Computed values

We ran HSE06 on Fe at the Si position in β-silicon carbide (3C polytype, charge -1, spin 5/2, about Td symmetry, nucleus: Si with 4 C at 1.85 to 1.89 Å, 3.08 Å from the atom with the most spin, mean of 12 alike) (remark: the isotropic part lacks core polarization) and found that its smallest-magnitude principal value of the ²⁹Si hyperfine tensor is -3.30 MHz, its intermediate-magnitude principal value of the ²⁹Si hyperfine tensor is -3.57 MHz and its largest-magnitude principal value of the ²⁹Si hyperfine tensor is -5.16 MHz.
When Au on Si's site next to interstitial vanadium (V, which isn't a vacancy) in diamond cubic Si [Fd-3m] (charge 0, spin 1, about C3v symmetry, nucleus: Si with 4 Si at 2.35 to 2.36 Å, 8.22 Å from the atom with the most spin, mean of 3 alike) is calculated with HSE06 (remark: the isotropic part lacks core polarization), the smallest-magnitude principal value of the ²⁹Si hyperfine tensor is 4.81 MHz, the intermediate-magnitude principal value of the ²⁹Si hyperfine tensor is 4.94 MHz and the largest-magnitude principal value of the ²⁹Si hyperfine tensor is 8.82 MHz.